DFT results

Task: estimate the DFT-HSE06 result for a vacancy of N in wurtzite GaN [P63mc] (charge +2, spin 1/2, about C3v symmetry, nucleus: Ga with 3 N at 1.89 to 1.90 Å, with the most spin, mean of 3 alike) (remark: this charge is never the stable one).
Answer: quadrupole coupling eQVzz/h of ⁶⁹Ga 84.0 MHz, field-gradient asymmetry η 0.04, net spin on the atom (in its Voronoi cell) 0.164 electrons, net s spin on the atom (in its PAW sphere) 0.005 electrons, net p spin on the atom (in its PAW sphere) 0.039 electrons and net d spin on the atom (in its PAW sphere) 0.007 electrons